{"formula": "clean W(110) surface", "case": "reaction SiH(NMe2)3 → Si(NMe2)3* + H* (SiH(NMe2)3 = tris(dimethylamino)silane) at a full inhibitor layer of aniline (bound by aniline → C6H6N* + ½ H2; 2.0 per nm²), 1.48 nm² cell, gas at 10 Pa", "xc": "transition-state theory on r2SCAN+rVV10", "remark": "not checked against measurements; its electronic state is in doubt; with estimated vibrations", "Arrhenius activation energy of the reaction from the adsorbed state at 250 °C [eV]": 0.48, "log10 of the pre-exponential factor for the reaction from the adsorbed state in s⁻¹ at 250 °C": 10.3, "base-10 logarithm of the unimolecular rate constant from the adsorbed state in s⁻¹ at 250 °C": 5.7}